First-principles data

Calculations on Mg2ZnO3 (space group I4/mmm) (+1.2% uniaxial strain along [110]) with r²SCAN yield a computed band gap of 3.1 eV. With HSE12, we obtain for Pb3CdSe4 (space group C2/m) (-1.5% biaxial strain in the (010) plane) (remark: doubtful: the k-points may have missed a band edge, or a crossing of bands) a computed band gap of 1.4 eV. With AM05, we obtain for Mo2Ru3Ag3 (space group Amm2) a computed band gap of 0.0 eV. Calculations on ordered Cd0.4Zn0.6S0.2Te0.8 (space group R3m) with HISS yield a computed band gap of 1.4 eV.